First-principles data

Crystal	Symmetry	System	Functional	Remark	Result
wurtzite GaN	-	vacancy–beryllium defect pair (V_N–Be_Ga), charge-state-specific ground-state geometry	HSE	not checked against measurements	minimum principal component of the elastic dipole tensor, charge state +2, Fermi level at the valence band maximum (positive for expansion) -1.4 eV; middle of the three eigenvalues of the elastic dipole P, charge state q = +2, Fermi level pinned at the VBM, P > 0 for expansion 4.8 eV; largest eigenvalue of the defect force-dipole tensor at charge +2, with the Fermi level at the valence band edge (positive when the defect expands the lattice) 9.0 eV
MgO	Fm-3m	Al on Mg's site next to B on Mg's site, in its lowest form at each charge	HSE	the supercell may bias an open shell's anisotropy; not checked against measurements	minimum principal component of the elastic dipole tensor, charge state +1, Fermi level at the valence band maximum (positive for expansion) -7.6 eV; middle of the three eigenvalues of the elastic dipole P, charge state q = +1, Fermi level pinned at the VBM, P > 0 for expansion -4.0 eV; largest eigenvalue of the defect force-dipole tensor at charge +1, with the Fermi level at the valence band edge (positive when the defect expands the lattice) 5.0 eV
wurtzite AlN	P63mc	nitrogen–sulfur defect pair (N_i–S_N), charge-state-specific ground-state geometry	HSE	the pair may not be bound; not checked against measurements	minimum principal component of the elastic dipole tensor, charge state +1, Fermi level at the valence band maximum (positive for expansion) 17.8 eV; middle of the three eigenvalues of the elastic dipole P, charge state q = +1, Fermi level pinned at the VBM, P > 0 for expansion 24.7 eV; largest eigenvalue of the defect force-dipole tensor at charge +1, with the Fermi level at the valence band edge (positive when the defect expands the lattice) 28.0 eV
baddeleyite-type HfO2	-	tungsten–barium defect pair (W_Hf–Ba_Hf), charge-state-specific ground-state geometry	DD-r2SCAN	the supercell may bias an open shell's anisotropy; not checked against measurements	minimum principal component of the elastic dipole tensor, charge state -2, Fermi level at the valence band maximum (positive for expansion) 20.6 eV; middle of the three eigenvalues of the elastic dipole P, charge state q = -2, Fermi level pinned at the VBM, P > 0 for expansion 24.9 eV; largest eigenvalue of the defect force-dipole tensor at charge -2, with the Fermi level at the valence band edge (positive when the defect expands the lattice) 37.0 eV
α-quartz GeO2	-	phosphorus–aluminum defect pair (P_Ge–Al_Ge), charge-state-specific ground-state geometry	r²SCAN	not checked against measurements	P_min (q = 0), lowest principal value of the elastic dipole tensor Pij (P > 0 for expansion) -2.9 eV; second-largest principal component of the elastic dipole tensor for charge state 0 (positive if the defect expands the lattice) -1.9 eV; elastic dipole tensor, max. principal value (q = 0, > 0 for expansion) 0.6 eV
wurtzite BeO	P63mc	interstitial Cr, in the lowest form on its migration path	HSE	the supercell may bias an open shell's anisotropy; not checked against measurements	P_min (q = 0), lowest principal value of the elastic dipole tensor Pij (P > 0 for expansion) 24.4 eV; second-largest principal component of the elastic dipole tensor for charge state 0 (positive if the defect expands the lattice) 24.8 eV; elastic dipole tensor, max. principal value (q = 0, > 0 for expansion) 41.0 eV
θ-Al2O3	C2/m	vacancy–calcium defect pair (V_Al–Ca_Al), in the lowest-lying minimum on its diffusion path	GGA-PBEsol	depends on the cell's size; a rival form or path lies close; not checked against measurements	minimum principal component of the elastic dipole tensor, charge state -4, Fermi level at the valence band maximum (positive for expansion) -3.2 eV; middle of the three eigenvalues of the elastic dipole P, charge state q = -4, Fermi level pinned at the VBM, P > 0 for expansion 16.2 eV; largest eigenvalue of the defect force-dipole tensor at charge -4, with the Fermi level at the valence band edge (positive when the defect expands the lattice) 32.4 eV
4H-SiC	-	silicon–carbon defect pair (Si_C–C_Si), charge-state-specific ground-state geometry	HSE	not checked against measurements	minimum principal component of the elastic dipole tensor, charge state +1, Fermi level at the valence band maximum (positive for expansion) -1.1 eV; middle of the three eigenvalues of the elastic dipole P, charge state q = +1, Fermi level pinned at the VBM, P > 0 for expansion 5.6 eV; largest eigenvalue of the defect force-dipole tensor at charge +1, with the Fermi level at the valence band edge (positive when the defect expands the lattice) 10.4 eV